* Al2CoNb3C (space group #227): DFT (r2SCAN) site moments (Co) 0.20 μB
* BiCoY4 (space group #15): DFT (r2SCAN) site moments (Co) 1.20 μB, site moments (Bi) -0.03 μB
* Sc3MnLi4S8 (space group #166): DFT (r2SCAN) site moments (Mn) 3.86 μB
* AmCl4 (space group P-1): r2SCAN+rVV10 site moments (Am) 5.74 μB